Simulation summary

Experiment gives Pd (Fm-3m) a density of 12.02 g/cm³ (wrought metal). Calculations on hexagonal close-packed Pd with DFT-PBE yield a density of 11.49 g/cm³, a mean distance to the nearest neighbour of 2.766 Å, a lattice constant a of 2.766 Å, a lattice constant c of 4.641 Å and a mean distance from Pd to its 12 nearest neighbours of 2.792 Å.